First-principles data

[HSE06 hybrid DFT] monoclinic Mg5 Sc1 (space group Cm, monoclinic), at 1 GPa: calculated band gap = 0.00 eV
[DFT-LDA] tetragonal Cr1 Ni3 Pt4 (space group I4/mmm, tetragonal), -3.6% uniaxial strain along [001], other dimensions held: calculated band gap = 0.00 eV
[DFT-LDA] trigonal I7 Nb3 Te1 (space group P3m1, trigonal), +1.6% uniaxial strain along [11-20]: calculated band gap = 0.40 eV
[HSE06 hybrid DFT] monoclinic Ca1 Cu2 S1 Si1 Te3 (space group Pc, monoclinic): calculated band gap = 2.20 eV